Simulation summary

monoclinic MoW3S5TeSe2 (Pm)
functional: SevenNet-0 (machine-learned potential)
remark: doubtful: it includes the strain energy of another functional's geometry
energy of mixing from W3MoS5Se3 and W3MoS5Te3 in the Pm structure: 2.771 meV/atom